Simulation summary

TiNF2* dissociation into TiF2* and N* on the N/Ti-terminated TiN(100) surface | r2SCAN+rVV10//rev-vdW-DF2 (remark: this method puts whole depositions too far uphill) | ΔE_rxn (species adsorbed separately): 2.71 eV
*CH2CH → *C2H2 + *H on Mo3Si(110) (Si-terminated) | RPBE//rev-vdW-DF2 (remark: not checked against measurements) | ΔE_rxn (species adsorbed separately): 0.45 eV
dissociation of adsorbed IrCl2 into adsorbed IrCl and Cl on the Al/Ir-terminated IrAl(110) surface | r2SCAN+rVV10//rev-vdW-DF2 (remark: this method puts whole depositions too far uphill) | ΔE_rxn (species adsorbed separately): 0.11 eV
the reaction Sc(acac)3* + H* → Sc(acac)2* + Hacac* on Al/Sc-terminated Al3Sc(111), Hacac: acetylacetone (enol), acac: acetylacetonate | r2SCAN+rVV10//rev-vdW-DF2 (remark: this method puts whole depositions too far uphill) | ΔE_rxn (species adsorbed separately): 1.33 eV